Computed values

| Compound | Space group | System | Functional | Remark | Result |
|---|---|---|---|---|---|
| Sc2NS | #194 | - | PET-OMat-S (machine-learned potential) | - | average volume per atom 14.5 Å3/atom |
| HfZrMn4 | #216 | uniaxial [110] strain of +1% | PET-OMat-S (machine-learned potential) | - | lowest zone-center optical phonon frequency (negative if imaginary) 132.2 cm⁻¹ |
| LaNiGe | #109 | - | GGA-PBEsol | - | C33 152.8 GPa; C44 27.22 GPa; Poisson's ratio (Hill) 0.352; longitudinal wave velocity of the polycrystalline aggregate 4.380 km s⁻¹; polycrystalline transverse sound velocity 2.095 km s⁻¹; Debye temperature (elastic) 256.6 K |
| MgCdSeS | #109 | - | mBJ | - | hole effective mass mh* harmonically averaged over directions 0.524 m_e |
| CrB-type zirconium monosilicide | - | - | SOGGA | - | density of states within about 0.2 eV of the Fermi energy 0.280 states/eV per atom; mean Fermi speed 5.033 10⁵ m/s |
| Al4BSb5 | #160 | - | HSE06 hybrid DFT | - | average volume per atom 27.1 Å3/atom |
| chalcopyrite BeSiAs2 | - | - | r2SCAN meta-GGA | - | density ρ 4.091 g/cm³; average nearest-neighbour interatomic distance 2.285 angstrom; cell length a 5.338 angstrom; c-axis lattice parameter 10.65 angstrom; mean bond length between the As site and its 4 nearest neighbours 2.311 angstrom |
| Ti3MoCu2 | #164 | - | SCAN+rVV10 | - | density of states within about 0.2 eV of the Fermi energy 1.048 states/eV per atom |
| C2BiO3 | #12 | - | rVV10 | - | average volume per atom 14.1 Å3/atom |
| V5Al | P4/mmm | - | PET-OMat-S (machine-learned potential) | - | C44 22.09 GPa; Poisson's ratio (Hill) 0.381; longitudinal wave velocity of the polycrystalline aggregate 6.114 km s⁻¹; polycrystalline transverse sound velocity 2.679 km s⁻¹; Debye temperature (elastic) 375.0 K |
| PtNi7 | #225 | - | LDA (VWN) | - | calculated band gap 0.00 eV |
| NbCo2B2 | #139 | - | RPA@r2SCAN | - | ΔHf -0.46 eV per atom |
| K2GeCl6 | #87 | sheared by +1.5% between the [100] and [001] axes | r2SCAN meta-GGA | - | static relative permittivity 7.0 |
| Pb3Zn3Te5Se | #8 | - | r2SCAN+rVV10 | - | lowest zone-center optical phonon frequency (negative if imaginary) 26.33 cm⁻¹ |
| Co4Ti3Fe | Im-3m | - | PBEsol+SOC | - | density of states within about 0.2 eV of the Fermi energy 1.632 states/eV per atom; maximum site-projected spin moment 2.641 μB; magnitude of the largest atomic orbital magnetic moment 0.093 μB |
| AgGaSO5 | #15 | using the AgInSO5 cell parameters | GGA-PBEsol | doubtful | average high-frequency dielectric constant 3.727; long-wavelength index of refraction (isotropic average) 1.930 |
| YScIn2N4 | #12 | - | HSE06 hybrid DFT | - | calculated Eg (direct) 3.152 eV |
| HgBeZn2S2Se2 | #3 | sheared by +3% between the [001] and [010] axes | HSE06 hybrid DFT | - | calculated Eg (direct) 2.072 eV; E_strained − E_unstrained 2.456 meV per atom; τ 1.233 GPa |
| In2GaSb3 | #156 | - | GGA-PBEsol | - | average volume per atom 32.6 Å3/atom |
| MgHgGe2As4 | #82 | under uniaxial strain of +2.4% in the [001] direction, other dimensions fixed | GGA-PBEsol | without LO-TO splitting | highest optical phonon frequency at Γ 281 cm⁻¹ |
| RbAgSc2S4 | #187 | - | HSE06 hybrid DFT | - | calculated Eg (direct) 3.253 eV |
| K2HgSiS4 | #121 | - | HSE06 hybrid DFT | - | average volume per atom 28.2 Å3/atom |
| Ti3TaAl4 | C2/m | - | r2SCAN meta-GGA | - | ΔHf -0.42 eV per atom |
| YNaSSe | Cmmm | - | evGW0@PBEsol | - | calculated Eg (direct) 3.150 eV |